{"formula": "Hf4MoPd", "sg": "P4/mmm", "case": "(110) surface, 4.7 Å film", "xc": "HSE06", "computed band gap [eV]": 0.00}